Computed values

* (101) facet of SiO2 in the α-cristobalite phase capped with 4.9 F per nm², N atom (bonded to 2 C and Hf, and to Si of the surface) of intact adsorbed Hf(NEtMe)4, at a coverage of 0.61/nm²: PBEsol ΔSCF on r2SCAN+rVV10 geometries (remark: not checked against measurements) N 1s binding energy shift vs. N bound to 2 C and Hf in gaseous TEMAH 2.14 eV
* Co(acac)3 adsorbed on Co/Si-terminated CoSi(100) precovered with 2.6 CH3 per nm², 1.56 nm² cell, acac: acetylacetonate: r2SCAN+rVV10//rev-vdW-DF2 (remark: the same calculation in rev-vdW-DF2 missed its lab check on clean surfaces; the slab's lower magnetic state isn't used) Ead (negative = bound) -2.14 eV, change in adsorbate binding energy from the clean surface (positive = weakened, negative = strengthened) 0.40 eV
* pristine amorphous InGaZnO4, etch step *GaCl + *O + HCl(g) → *GaCl-Cl + *O-H (HCl splitting its H-Cl bond; once the site has reacted with 1 HCl), r(Ga–O) 1.82, 1.85 and 1.87 Å, r(Ga–Cl) 2.14 Å in the initial state, 1.16 nm² cell: HSE06-D3(BJ)//r2SCAN+rVV10 (remark: not checked against measurements; one patch of a glass that a learned potential made) energy change on adsorption of the intact reactant (negative if bound) -0.76 eV
* amorphous oxide of In and Ga in the atomic ratio 1:1, In atom (neighbours O at 2.12, 2.14, 2.15 and 2.23 Å; H at 1.80 Å; nearest metal In at 3.24 Å; 1.8 Å from the defect) at an O vacancy holding two H (charge 0; as two H on metals; the missing O was bonded to 2 In and 2 Ga; nearest metals Ga at 2.2 Å, Ga at 2.2 Å, In at 2.3 Å, In at 2.8 Å and In at 3.4 Å): r2SCAN (remark: such values missed their lab check, which had only other elements; a learned potential made the glass) indium-115 quadrupolar coupling C_Q 267 MHz, electric-field-gradient (EFG) asymmetry η 0.81
* amorphous indium gallium zinc oxide with an atomic ratio of In:Ga:Zn = 2:1:3, O atom (neighbours Ga at 1.93 Å (which has 4 O), Zn at 1.95 Å (4 O), Zn at 2.07 Å (4 O), In at 2.38 Å (6 O)), quenched configuration 6, free of defects, after an energy-lowering rearrangement, broadening width 1 eV, measured ZnO peak used as the energy calibration standard: r2SCAN with a full core hole (remark: such values missed their lab check; a learned potential made the glass) rising-edge energy at 0.25 Mb in the O K-edge absorption spectrum 532.39 eV, center of gravity of the O K-edge absorption from 528 to 548 eV 538.15 eV, location of the 1st of 4 maxima in the O K-edge absorption cross-section 534.5 eV, E_peak (O K-edge XAS, 2nd of 4 peaks) 537.6 eV, energy of the 3rd of 4 absorption maxima at the oxygen K edge 544.0 eV, O K-edge XAS peak position (4th of 4 peaks) 547.2 eV
* P on Si's site with added H near the interface of nitrided SiO2 on 4H-SiC(11-20), 4H-SiC side, 2.2 Å from interface no. 1: r2SCAN (remark: one site in one model; its depth differs with its charge; the same calculation in HSE06 missed its lab check) Et − Ev (+2/0), 4H-SiC 1.77 eV
* diamond cubic Si in Fd-3m, Re on Si's site: DD-RSH-CAM (remark: unreliable, as a larger cell changes the relaxation energy greatly) reorganization energy for electron capture by the q = 0 defect 0.12 eV
* trigonal Ta2N in #164, freestanding 0.49 nm thick membrane with (0001) surface orientation, made, atomic layers: 3, termination: Ta on N (both surfaces), as-cut outer layer spacing: 1.26 Å: RPBE on rescaled r2SCAN geometries (remark: not checked against measurements) formation energy per atom relative to the parent bulk crystal at 0 K 0.977 eV atom⁻¹, surface excess energy based on nominal area at 0 K 2.82 J m-2
* the reaction TiO(CH3CH(CH3)O)2* → TiO(CH3CH(CH3)O)* + CH3CH(CH3)O* on N/Ti-terminated TiN(100): r2SCAN+rVV10//rev-vdW-DF2 (remark: this method puts whole depositions too far uphill) reaction energy with each species adsorbed separately 1.20 eV
* free-standing (100) film of 6 cation layers cut from body-centred tetragonal (P42/mnm) ZnO, 2×1 slab with H2O adsorbed on both sides, 4 per 36 Å² on each, indexed to a 5.5 × 5.5 × 3.3 Å cell: r2SCAN on r2SCAN+rVV10 geometries (remark: not checked against measurements) excess energy over bulk wurtzite (space group P63mc) and isolated H2O at 0 K -100.3 meV per cation, polymorph energy of the parent crystal versus bulk wurtzite (P63mc) 65.5 meV per cation
* fluorinated monoclinic HfO2(-111), with 18.3 F per nm², one impact of a neutral 50 eV Xe atom, incident along the normal, aimed at a point 0.1 Å from the highest Hf atom, on a line that passes 0.54 Å from F 1.8 Å above the top and 0.10 Å from Hf at the top, slab at 0 K: r2SCAN molecular dynamics (remark: one trajectory, not a mean) energy of the most energetic F recoil in the target 14.80 eV
* reaction TiCpCl3(g) + 7/2 SiHCl3(g) + 6 H2(g) → TiSi2(s) + 3/2 SiCl2(g) + 5/2 C2H4(g) + 21/2 HCl(g): optB88-vdW//rev-vdW-DF2 (remark: this method missed its lab check, putting depositions too far uphill) ZPE-uncorrected reaction energy (electronic energies only) 11.56 eV, reaction Gibbs energy at 200 °C with all gaseous species at partial pressures of 1 bar 8.55 eV, reaction Gibbs energy at 300 °C with all gaseous species at partial pressures of 1 bar 7.88 eV, reaction Gibbs energy at 400 °C with all gaseous species at partial pressures of 1 bar 7.23 eV